Calculated properties

We ran r2SCAN-L on Sn$_{3}$TaS$_{6}$Se$_{2}$ (space group Pm, no. 6) and found that its N(E) within ~0.4 eV of E$_{F}$ is 0.182 states/eV per atom.
When the (010) surface of TiAl5 (space group C2/m) (4.3 Å film) is calculated with HSE, the theoretical energy gap is 0.00 eV.
When Al$_{3}$Ni$_{2}$V (space group P4/mmm, no. 123) is calculated with MACE-MPA-0 (machine-learned potential) (remark: without LO-TO splitting), the maximum zone-center phonon frequency (no LO-TO splitting) is 310 cm^-1.
We ran r2SCAN+rVV10 on a substitutional Ta impurity at the Zr site in SnNiPdZr (space group F$\bar{4}$3m, no. 216) (site fraction 1/8) and found that its ΔE$_{sub}$ is 1.46 eV.
We ran GGA-PBEsol on a substitutional Zn impurity at the Cu site in CuNiCo$_{4}$ (space group P$\bar{6}$, no. 174) (site fraction 1/6) and found that its a-axis lattice constant is 4.262 Å, its cell length c is 4.027 Å, its mean dopant-site bond length (CN = 12) is 2.475 Å and its volume change per atom is 0.292 %.
We ran r²SCAN on Zr$_{2}$HfC$_{3}$(10$\bar{1}$0) surface (space group P$\bar{3}$m1, no. 164) (thickness t = 14.2 Å) and found that its N(E) within ~0.2 eV of E$_{F}$ is 0.339 states/eV per atom.
We ran GGA-PBEsol on PtZr$_{2}$Ge$_{2}$ (space group C2/m, no. 12) and found that its formation energy per atom is -0.95 eV/atom.
When sodium acid fluoride (space group Pnnm, no. 58) is calculated with LDA (remark: doubtful), the reciprocal of the direction-averaged inverse hole effective mass is 6.979 m0.